formula; space group; case; method; remark; photon energy of vertical emission on electron capture at charge +2, if radiative [eV]
monoclinic HfO2; P21/c; Ca on Hf's site next to interstitial H, net spin 1 μB at charge +2 and 0 μB at charge +1; DFT (r2SCAN); "the same atoms are lower as another defect; one charge would lose its carrier to a band; such energies were too low in their lab check"; 3.72